Simulation summary

Crystal & Space group & System & Functional & Remark & Energy barrier for dissociating gaseous H$_{2}$O on the surface (r²SCAN) [eV] \\
\hline
LaNi4Pt & Cmmm & (010) surface & r2SCAN & on the LaPt side of (010), with the saddle 0.79 eV below the gas & 0.00 \\